{"formula": "clean Cu2O(111) surface", "xc": "PBEsol ΔSCF on r²SCAN+rVV10 geometries", "remark": "its lab check passed, but had no case like this; another termination may be more stable; the surface is metastable, as it has a lower form", "interior O 1s BE (depth ≈ 4 Å, vs. E_vac, one-point calibration to experiment) [eV]": 536.01}
{"formula": "the gas-phase reaction HfCp2Cl2 + SiH3OH → Hf(OSiH3)CpCl2 + CpH", "case": "second reactant: a molecular model of a lone silanol, in its smallest model; surface modeled: silica", "xc": "ωB97X-D3(BJ)", "distance between the newly bonded Hf and O atoms in the first product [Å]": 1.93, "Mayer bond order between the newly bonded Hf and O atoms in the first product": 1.04, "first product's Hirshfeld charge on hafnium [e]": 0.64, "H-C distance (new bond, second product) [Å]": 1.11, "Mayer bond order between the newly bonded H and C atoms in the second product": 0.92}
{"formula": "a-InZnO (In:Zn = 1:3)", "case": "O atom (neighbours Zn at 2.04 Å (which has 4 O), In at 2.15 Å (5 O), In at 2.18 Å (5 O), In at 2.26 Å (6 O)), quenched structure 4, no defects", "xc": "r²SCAN", "remark": "not checked against measurements; a learned potential made the glass", "O 1s binding energy shift in the initial-state approximation, relative to the O mean in the pristine film [eV]": 0.70}
{"formula": "a-Si3N4 surface bearing 4.3 NH2 groups and 4.3 NH groups per nm²", "case": "reaction N-H* + Ru(dmbd)(CO)3 → N-Ru(CO)3(dmbd·H)* (Ru(dmbd)(CO)3 = tricarbonyl(2,3-dimethylbutadiene)ruthenium), supercell area of 1.16 nm²", "xc": "HSE06-D3(BJ)//r²SCAN+rVV10", "remark": "not checked against measurements; its edge-sharing tetrahedra may be unusually reactive; one patch of a glass that a learned potential made; the slab has a lower form", "ΔE_rxn (separated reactants → adsorbed products) [eV]": 0.54}
{"formula": "aqueous cleavage of the Ge-N bond of Ge(OH)3-NHGeH3 (a cluster model of germanium oxynitride) by OH⁻", "case": "3 additional explicit water molecules, 1 M etchant, associative mechanism", "xc": "r²SCAN-D4/SMD//B3LYP-D4", "remark": "this method missed its lab check", "Gibbs free energy change for forming the third intermediate (adduct) from the isolated reactants at 25 °C [kJ mol⁻¹]": -3.3, "ΔG_TS4 relative to the sum of the isolated reactants (Ge-N scission, T = 25 °C) [kJ mol⁻¹]": 4.5, "G(product complex) − G(separated reactants) at 25 °C [kJ mol⁻¹]": -25.2}
{"formula": "AlMe2Cl adsorbed on 4H-SiC(0001), with one H on each top Si atom", "case": "molecular adsorption, coverage 1.02 nm⁻²", "xc": "ωB97M-V//r²SCAN+rVV10", "remark": "not checked against measurements; counts from the monomer, though the vapour can be largely dimers", "ΔE_ads (negative means binding) [eV]": -0.46}
{"formula": "aminated monoclinic HfO2(001) (bridging NH2: 3.8 nm⁻², bridging OH: 3.8 nm⁻²)", "case": "surface O atom (bonded to 2 Hf, and to Hf of the adsorbate; accepting an H bond from O; 0.4 Å below the adsorbate-free surface's top heavy atom) beside the adsorbed product of the step N-H* + Hf(NMe2)4 → N-Hf(NMe2)3* + HNMe2, adsorption density 0.95 nm⁻²", "xc": "PBEsol ΔSCF on r²SCAN+rVV10 geometries", "remark": "its lab check passed, but had no case like this; the surface is metastable, as it has a lower form; the product may have lower forms", "E_B(O 1s) (adsorbate-free surface E_vac = 0, calibrated to one experimental line) [eV]": 534.69, "O 1s CLS relative to the substrate component [eV]": -0.12}
{"formula": "gaseous Ta(NEt2)2⁺", "case": "rearranged, cation of: bis(diethylamido)tantalum", "xc": "ωB97M-V//ωB97X-D3(BJ)", "remark": "a ground state's spin is unsure; spin-contaminated", "GS spin multiplicity": 1}
{"formula": "the gas-phase dissociative ionization e⁻ + SnH3(OH) → SnH2(OH)⁺ + H + 2 e⁻", "xc": "r²SCAN-D4//ωB97X-D3(BJ)", "remark": "not checked against measurements", "thermodynamic energy threshold E_thr at 0 K [eV]": 10.58}
{"formula": "Ruddlesden-Popper Sr4Ti3O10 with 1 Hf for Ti in 2 formula units", "case": "stress-free, space group C2/m, the ideal Ruddlesden-Popper cell's axes a ≤ b, single domain at 0 K and fixed strain", "xc": "LDA", "remark": "the same calculation in r2SCAN+rVV10 missed its lab check", "dielectric constant along a between fields of ±1 MV/cm": 102, "induced polarization P_ind (1 MV/cm, E ∥ a) [μC/cm²]": 8.91, "ESD at 1 MV/cm along a [J/cm³]": 4.10}
{"formula": "the gas-phase reaction SeCl(OMe) → SeCl + OMe", "xc": "ωB97M(2)//PBE0-D3(BJ)", "remark": "not checked against measurements", "reaction enthalpy for bond cleavage at 298 K [kJ mol⁻¹]": 235.6}
{"formula": "clean Co(0001) surface", "case": "O atom (in CO; bonded to C) of the adsorbed product of the step Ru(dmbd)(CO)3 → Ru(dmbd)(CO)2* + CO* (dmbd = 2,3-dimethylbutadiene), adsorption density 1.19 nm⁻²", "xc": "r²SCAN+rVV10", "remark": "the product may have lower forms", "internuclear distance of the oxygen-carbon bond [Å]": 1.19, "height z (z = 0 at the top heavy atom of the adsorbate-free surface) [Å]": 2.6}
{"formula": "low-density a-InGaZnO4 (ρ = 5.24 g/cm³)", "case": "Zn atom (bonded to 4 O at 1.88 to 2.10 Å), quenched structure 8, no defects", "xc": "r²SCAN with semicore states", "remark": "such values missed their lab check; a learned potential made the glass", "nuclear quadrupole coupling constant C_Q of ⁶⁷Zn [MHz]": 27.3}
{"formula": "bare Ru(0001)", "case": "reaction HfCp(OMe)3 → C8H13HfO3* + H* (by C-H scission; HfCp(OMe)3 = (cyclopentadienyl)trimethoxohafnium) at a full inhibitor layer of aniline (bound by aniline → C6H6N* + ½ H2; 1.9 per nm²), 1.57 nm² cell, gas at 10 Pa", "xc": "transition-state theory on optB88-vdW//r²SCAN+rVV10", "remark": "not checked against measurements; assumes that the H is carried off; with estimated vibrations", "log10(net TOF / s⁻¹) at 150 °C, without competing reactions": 0.0, "log10(net TOF / s⁻¹) at 250 °C, without competing reactions": -1.2, "log10(net TOF / s⁻¹) at 350 °C, without competing reactions": -1.9}
{"formula": "pair of neutral K and Ni atoms in vacuum", "case": "energies in the center-of-mass system, collision at zero impact parameter, lowest state found", "xc": "scalar-relativistic Hartree-Fock", "remark": "not checked against measurements", "closest-approach distance at 3000 eV [Å]": 0.335}
{"formula": "a-InGaZnO (In:Ga:Zn = 1:4:1)", "case": "Ga atom (neighbours O at 1.82, 1.84 and 1.85 Å; nearest metal Zn at 3.04 Å; 1.84 Å from the defect) with the most spin in its sphere at an O vacancy (charge +1; the missing O was bonded to 3 Ga; nearest metals Ga at 1.8 Å, Ga at 2.0 Å, Ga at 2.2 Å, Zn at 2.9 Å and Ga at 2.9 Å)", "xc": "r²SCAN", "remark": "not checked against measurements; a learned potential made the glass; it may ionize in a larger cell; this method's Ga and In couplings were 30 to 70% too small in two measured radicals; the isotropic part lacks core polarization; this form is never the stable one in HSE06", "isotropic hyperfine parameter for ⁶⁹Ga [MHz]": 1966, "smallest-magnitude principal component of the ⁶⁹Ga HFC tensor [MHz]": 1906, "gallium-69 principal hyperfine parameter A of intermediate magnitude [MHz]": 1907, "⁶⁹Ga hyperfine tensor eigenvalue of greatest magnitude [MHz]": 2084}